Computed values

Crystal & Symmetry & Case & Functional & Remark & Result \\
\hline
Mo$_{3}$Co$_{2}$NiSi$_{3}$ & P3m1, No. 156 & - & BEEF-vdW & - & volume 14.5 Å³ per atom \\
Cd$_{5}$ZnS$_{5}$Te & P3m1, No. 156 & - & M08-HX & - & computed band gap E$_{g}$ 2.78 eV \\
Ag$_{2}$CdSiS$_{2}$Se$_{2}$ & C2, No. 5 & - & PET-MAD-S 1.6 (machine-learned potential) & - & lowest optical phonon frequency at Γ (imaginary shown as negative) 28.01 cm⁻¹ \\
SnPtS$_{4}$ & P$\bar{4}$m2, No. 115 & - & LDA & - & computed E$_{g}$^dir 1.472 eV \\
PbCd$_{2}$STe$_{2}$ & Imm2, No. 44 & ε$_{biax}$ = +1.5% in the (001) plane, all other strains zero & PBEsol & - & computed band gap E$_{g}$ 0.96 eV \\
Ba$_{3}$Mg$_{2}$Cu$_{2}$Sb$_{4}$ & P$\bar{3}$m1, No. 164 & - & r2SCAN & - & stiffness matrix element C13 22.75 GPa; stiffness matrix element C33 70.45 GPa; stiffness matrix element C44 30.45 GPa; Voigt-Reuss-Hill Poisson ratio ν$_{VRH}$ 0.220; polycrystalline longitudinal elastic wave velocity v$_{l}$ 3.973 km/s; transverse acoustic velocity v$_{T}$ in polycrystalline form 2.382 km/s \\
La$_{2}$Pt$_{4}$InSi$_{3}$ & P$\bar{4}$m2, No. 115 & under biaxial strain of +2% in the (001) plane & MACE-MPA-0 (machine-learned potential) & - & volume 20.1 Å³ per atom \\
GaAlNBi & P3m1, No. 156 & - & PET-MAD-S 1.6 (machine-learned potential) & - & formation energy from the elements -0.10 eV per atom \\
HgSbAs & P3m1 & - & r²SCAN+D3(BJ) & - & volume 25.7 Å³ per atom \\
C6N4 & P21/c & +1.6% biaxial strain in the (010) plane, other dimensions held & DD-RSH-CAM & - & computed E$_{g}$^dir 4.680 eV \\
NiAu2InBi & P3m1 & - & HISS & - & density of states within about 0.2 eV of the Fermi energy 0.335 states/eV per atom \\
HfCo7 & P-6m2 & - & MS-PBEl & doubtful: it includes the strain energy of another functional's geometry & formation energy from the elements 0.00 eV per atom \\